compound  space group  system  functional  remark  result
Zn-doped 3C-SiC (F-43m) with 3.12% of the C sites substituted (1.5×10²¹ cm⁻³)  -  neutral impurities periodically arranged on sites of -43m symmetry, cell dimensions from r2SCAN for the undoped crystal  r²SCAN  not checked against measurements  mean NN distance dNN of Zn 2.157 Å; off-centre displacement of zinc 0.00 Å; supercell magnetic moment per dopant atom 2.05 μ_B; mean nearest-neighbour distance at the substitution site in the pristine host 1.887 Å
an O dangling bond (backed by three Hf) with added H near the interface of amorphous HfO2 on monolayer MoS2  -  1.5 Å into the amorphous HfO2 from interface 2  HSE06+D3(BJ)  one site in one model; a lower structure may be missing; not checked against measurements  binding energy with respect to atomic H (positive = exothermic binding), q = 0 → 0 5.00 eV; binding energy (positive if bound) relative to a free H atom, Fermi level at mid-gap of monolayer MoS2 4.30 eV; ΔEb (positive if bound) vs. a free H atom, EF = Ec of monolayer MoS2 3.24 eV
YAl3N4  Cm  Re on Al's site, an ordered alloy, on the 2a site with 4 N neighbours at a mean 1.96 Å, with the pure elements as reservoirs  HSE06  a hybrid suits this metal reservoir poorly; not checked against measurements  formation energy E_f of the defect with charge 0 for a Fermi level at the top of the valence band 5.36 eV; formation energy E_f of the defect with charge -1 for a Fermi level at the top of the valence band 8.14 eV; formation energy E_f of the defect with charge -2 for a Fermi level at the top of the valence band 11.70 eV
solution-phase reaction H3PO4 + Si(OH)3(OGa(OH)2(H2O)) = P(O)(OH)2(OGa(OH)2(H2O)) + Si(OH)4 (forward direction, solvent: water)  -  non-ionized species at 1 mol·L⁻¹ in pure water, solvent not modeled explicitly  DLPNO-CCSD(T)/CBS//B3LYP-D4 plus ωB97M-V/SMD solvation  checked against only a few measurements  ΔrG(25 °C) -24.0 kJ/mol
interstitial O near the interface of monoclinic HfO2(001) on amorphous SiO2  -  2.2 Å into the monoclinic HfO2 from interface 1, bonded to 2 Hf + 1 O at charge +2, bonded to 2 Hf + 1 Si at charge -2  HSE06  one site in one model; a metastable level; the defect moves or rebonds away from this site; not converged with the cell's size; its depth differs with its charge; this method missed its lab check  0/-1 transition energy with respect to the valence-band top of monoclinic HfO2 2.31 eV; E_CBM(monoclinic HfO2) − ε(0/-1) 3.38 eV; (0/-1) charge transition level above the a-SiO2 VBM 2.85 eV; energy from the 0/-1 transition level up to the amorphous SiO2 CBM 4.62 eV; -1/-2 transition energy with respect to the valence-band top of monoclinic HfO2 1.65 eV; E_CBM(monoclinic HfO2) − ε(-1/-2) 4.03 eV
otherwise clean Si(001)-2×1  -  reaction AlCl2* → AlCl* + Cl* (decomposition of an adsorbed fragment; the group's Cl moves to a surface Si atom that is three or more bonds from its site) at neighbouring atoms of two dimers in one row (Si-AlCl2 and Si-Cl), 2.36 nm² cell  HSE06-D3(BJ)//r2SCAN+rVV10  not checked against measurements; the surface rearranged as it relaxed  E_rxn 0.08 eV; reaction energy (to the product, at the best site found) -0.36 eV
amorphous InGaZnO4 with 6.9 OH per nm²  -  Si atom (bonded to 2 H and 2 N, and to O of the surface) of intact adsorbed SiH2(NHtBu)2, coverage 0.43 per nm²  r2SCAN ΔSCF on r2SCAN+rVV10 geometries  not checked against measurements; one small patch, and a learned potential made the glass; the surface is metastable, as it has a lower form; a bond of the surface opens  core-level Si 2p3/2 binding-energy shift (relative to Si bonded to 2 H and 2 N in gaseous SiH2(NHtBu)2) -0.80 eV; initial-state part of the Si 2p3/2 shift (relative to Si bonded to 2 H and 2 N in gaseous SiH2(NHtBu)2) 0.45 eV; final-state (screening) part of the Si 2p3/2 shift (relative to Si bonded to 2 H and 2 N in gaseous SiH2(NHtBu)2) -1.25 eV
4H-silicon carbide  -  silicon–nitrogen complex (Si(C)–N(C)), 4H polytype, charge -1, on the C site with 4 Si at 1.89 Å and the C site with 4 Si at 1.88 to 1.90 Å, atom: C with 4 Si at 1.85 to 1.90 Å, 3.0 Å from the defect  PBEsol ΔSCF on r2SCAN geometries  such values missed their lab check  carbon 1s core-electron binding energy minus its value at the same site in the defect-free lattice -0.74 eV; C 1s BE shift referenced to the mean over C sites in the pristine host -0.77 eV
gas-phase dissociative ionization e⁻ + Pd(OH)(dmap) → Pd(dmap) + OH⁺ + 2 e⁻  -  dmap: 1-dimethylamino-2-propoxo  B2GP-PLYP-D3(BJ)//ωB97X-D3(BJ)  not checked against measurements  0 K thermochemical limit for the reaction 15.89 eV
gaseous Hf(NMe2)(OH)2  -  name: (dimethylamido)dihydroxohafnium  binary-encounter-Bethe (BEB) theory on G0W0 levels//ωB97X-D3(BJ)  not checked against measurements  peak total electron-impact ionisation cross-section 18.4 Å²; electron energy at the peak of the ionisation cross section 74 eV
2H-aluminum nitride  -  zinc–yttrium complex (Zn(Al)–Y(Al)), charge +1, spin 1, about C1 symmetry, nucleus: Zn with 4 N at 1.93 to 2.19 Å, part of the defect, 1.96 Å from the atom with the most spin  DD-PBE0 on HSE06 geometries  -  quadrupole coupling constant of ⁶⁷Zn 41.4 MHz; Voronoi spin population of the atom 0.071 electrons
wurtzite zinc oxide  P6_3mc  molybdenum incorporated on the zinc sublattice, charge +3, spin 1/2, about Cs symmetry, nucleus: Zn with 4 O at 1.90 to 2.20 Å, 3.12 Å from the atom with the most spin, mean of 2 alike  PBEsol on HSE06 geometries  the isotropic part lacks core polarization  isotropic hyperfine coupling constant of ⁶⁷Zn 23.2 MHz; Zn-67 anisotropic HFCC A_dip (A∥ = A_iso + 2A_dip) 0.44 MHz